DFT results

the reaction SiH4* → SiH3* + H* on Mo(110) precovered with 1.7 acac per nm², 1.75 nm² cell, acac: acetylacetonate
functional: RPBE//rev-vdW-DF2
remark: the search may have missed a lower arrangement of the layer; no saddle, as the path falls straight to the products; the top lies below the separated reactants or products
energy of the proposed path's top relative to the gas-phase reactant: -1.55 eV